| formula | space group | system | method | remark | result |
|---|---|---|---|---|---|
| Ag3PSe4 | Pmn2_1, orthorhombic | sulfur-for-selenium substitution (site 1 of 3), 1 in 16 | GGA-PBEsol | - | substitution energy E_sub -0.2 eV |
| In5As3PSb | P1, triclinic | - | GGA-PBEsol | - | formation enthalpy -0.2 eV atom⁻¹ |
| Sr2YSbO6 | P21/c | (010) surface, 11.7 Å film | HSE | - | CBM depth below vacuum 2.7 eV |
| ordered PtSe1.5Te0.5 | P3m1, trigonal | neutral antisite selenium on the platinum sublattice (site 3 of 4), 36-atom cell, from the pure elements | vdW-DF-cx | doubtful: it includes the strain energy of another functional's geometry | formation energy E_f 1.2 eV |
| Zr4N5 | C2/m, monoclinic | - | rMS-RPBEl | doubtful: it includes the strain energy of another functional's geometry | formation enthalpy -1.5 eV atom⁻¹ |
| NaGeBiTe3 | P3m1 | neutral Bi interstitial, 24-atom cell | TPSSh | doubtful | net spin magnetisation per cell 0.500 Bohr magnetons; largest atomic spin magnetic moment 0.068 Bohr magnetons |
| BaCuAs | P2_13, cubic | (001) surface plane, 9.9 Å film | HSE | - | surface energy per unit area 0.6 J/m2 |
| SnS2 | C2/m, monoclinic | phosphorus-for-sulfur substitution, 1 in 24 | r²SCAN+D3(BJ) | - | net spin magnetisation per cell 1 Bohr magnetons; largest atomic spin magnetic moment 0.551 Bohr magnetons |
| BaAlBO3F2 | P-62c | P substituting for O, 1 in 18 | RS-DDH | - | computed E_gap (HOMO-LUMO) 4.067 eV; net spin magnetisation per cell 1 Bohr magnetons; largest atomic spin magnetic moment 0.285 Bohr magnetons |
| MgZrZn2 | - | (110) surface slab, about 12 Å thick | SOGGA | - | DOS near E_F (about ±0.2 eV) 0.549 states/eV per atom |
| KCuCl2 | R-3m | (11-20) surface, 9.7 Å film | r²SCAN | - | surface energy per unit area 0.1 J/m2 |
| Fe5Co3 | P4/mmm | neutral Fe-on-Co antisite (site 2 of 2), 32-atom cell, Fe-rich | BEEF-vdW | doubtful: it includes the strain energy of another functional's geometry | formation energy E_f -0.1 eV |
| gamma-GdH3 | - | neutral vacancy on the gadolinium sublattice, 24-atom cell | GGA-PBEsol | - | DOS near E_F (about ±0.4 eV) 0.094 states/eV per atom; net spin magnetisation per cell 34.18 Bohr magnetons; largest atomic spin magnetic moment 6.810 Bohr magnetons |
| Zr5In | Cmmm, orthorhombic | (010) surface plane, 6.8 Å film | r²SCAN+D3(BJ) | - | computed electronic band gap 0.0 eV |
| Ca2Pt4CuGe3 | P-4m2, tetragonal | neutral vacancy on the germanium sublattice (5-fold site), 30-atom cell, from the pure elements | r²SCAN+SOC | doubtful: it includes the strain energy of another functional's geometry | formation energy E_f 2.1 eV |
| CaPd2Sb | Pnma, orthorhombic | strontium-for-calcium substitution, 1 in 8 | HSE | - | DOS near E_F (about ±0.4 eV) 0.223 states/eV per atom |